Computed values

[HSE06] an adatom of Zr on free-standing monolayer 1T-ZrSe2 (remark: a further charge may be stable): most stable charge with Fermi level in mid gap = 1 e, highest stable charge = 2 e, lowest stable charge = -1 e
[r²SCAN+rVV10] hydroxylated (0001) face of hexagonal wurtzite ZnO with OH in bridging positions at 5.6 groups per nm², reaction Hf(NMe2)4 → Hf(NMe2)3* + NMe2* (with further changes of bonds; Hf(NMe2)4 = tetrakis(dimethylamido)hafnium), slab cell with a surface area of 1.08 nm² (remark: crowded by its periodic images; the polar slab has an unscreened field; the saddle may be that of another motion): Bader charge of the reacting Zn atom at the transition state = 1.24 e, Bader charge of the reacting O atom at the transition state = -1.31 e, Bader charge of the reacting Hf atom at the transition state = 2.56 e, Bader charge of the reacting N atom at the transition state = -1.16 e
[r2SCAN] interfacial H in the Ir(111)/Si3N4(0001) coincidence interface (beta polymorph of Si3N4), solute coverage 1 atom per 1.60 nm², 25:3 coincidence cell, 30° rotation, Si3N4 strained 3.2% and 3.2% (remark: this method missed its lab check; an idealized interface, with no sites tried inside the Si3N4): Rice-Wang change in the work of separation per solute atom (negative if embrittling) (solute on the Ir fracture surface) = -0.13 eV, change in the work of separation per area (solute on the Ir fracture surface) = -0.01 J/m²
[r²SCAN-D4//ωB97X-D3(BJ)] gaseous Sn(OMe)2, name: dimethoxotin (remark: not checked against measurements): vertical ionization energy = 9.00 eV, adiabatic ionization energy (the cation is rearranged) = 8.27 eV, vertical electron affinity = 0.44 eV, adiabatic electron affinity = 0.77 eV, anion vertical detachment energy = 1.14 eV
[HSE06+D3(BJ)//r²SCAN+rVV10] 6-atom tungsten cluster supported on β-Si3N4(10-10) bearing 4.5 NH2 and 4.5 NH per square nanometre, best structure from the search, no reaction with the substrate (remark: the same calculation in r2SCAN+rVV10 missed its lab check; rests on an intact structure that is metastable against reacting with the surface): binding energy per atom against free atoms (positive if bound) = 4.97 eV, energy to split into adsorbed clusters of 4 and 2 atoms = 6.47 eV
[r²SCAN+rVV10] free-standing (100)-cut slab of Pbca TiO2 (brookite) containing 10 layers of metal atoms, hkl relative to a 9.2 Å × 5.4 Å × 5.1 Å cell, unpassivated (remark: this method missed its lab check): change from the bulk in the spacing between cation layers 1 and 2 (counted from the surface, mean of both faces) = -3.4 %, change from the bulk in the spacing between cation layers 2 and 3 (counted from the surface, mean of both faces) = -0.1 %, change from the bulk in the spacing between cation layers 3 and 4 (counted from the surface, mean of both faces) = -0.5 %, change from the bulk in the spacing between cation layers 4 and 5 (counted from the surface, mean of both faces) = -0.1 %, change from the bulk in the spacing between cation layers 5 and 6 (counted from the surface, mean of both faces) = -0.1 %
[optB88-vdW//rev-vdW-DF2] bond-breaking step that turns adsorbed NH2NH into adsorbed NHNH plus hydrogen adatom on N/Ti-terminated TiN(100) (remark: the same calculation in rev-vdW-DF2 missed its lab check): activation barrier from the adsorbed reactant = 1.13 eV
[CCSD(T)//ωB97X-D3(BJ)] gas-phase dissociative ionization e⁻ + Hacac → CH3C(CH)OH⁺ (rearranged) + CH3CO + 2 e⁻, parent molecule: acetylacetone (enol): thermochemical threshold energy at 0 K = 11.85 eV
[harmonic transition-state theory on RPBE//rev-vdW-DF2] surface reaction Ta(NH2)F(ads) → Ta(HF)(NH)(ads) on N-terminated ε-TaN(10-11): log10 of the forward rate constant in s⁻¹ (200 °C) = -12.6, log10 of the forward rate constant in s⁻¹ (300 °C) = -7.9, log10 of the forward rate constant in s⁻¹ (400 °C) = -4.6, log10 of the backward rate constant in s⁻¹ (300 °C) = 10.5
[harmonic transition-state theory on RPBE//rev-vdW-DF2] reaction Ir(EtCp)(chd)* → Ir(EtCp)* + chd* on Ir(111) precovered with 1.2 (EtCp) per nm², 1.61 nm² cell, chd: 1,3-cyclohexadiene (remark: may be too fast, as any rise to the separated fragments isn't counted): log10 of the reaction probability per collision from the gas (300 °C, if the layer doesn't block it) = -47.0
[r2SCAN] non-crystalline InGaZnO4, Zn atom (bonded to 4 O and 1 H; to 5 O without the defect; 1.80 Å from the defect) at an O vacancy holding two H (charge 0; as two H on metals; the missing O was bonded to 2 In, 1 Ga and 1 Zn; nearest metals Ga at 2.1 Å, In at 2.2 Å, Zn at 2.3 Å, In at 2.5 Å and Zn at 3.2 Å) (remark: such values missed their lab check; a learned potential made the glass; the sign means little, as η is near 1): quadrupole coupling C_Q of ⁶⁷Zn = -19.2 MHz, field-gradient asymmetry η = 0.96
[ωB97X-D3(BJ)] intermediate of the gas-phase ligand exchange RuCp2 + AlH3 → RuHCp + AlH2Cp, on the singlet surface, new bonds made with the old ones still present: Ru-C distance (bond that the reaction breaks) = 2.34 Å, Ru-C Mayer bond order (bond that the reaction breaks) = 0.88, Al-H distance (bond that the reaction breaks) = 1.80 Å, Al-H Mayer bond order (bond that the reaction breaks) = 0.46, Ru-H distance (bond that the reaction forms) = 1.68 Å, Ru-H Mayer bond order (bond that the reaction forms) = 0.48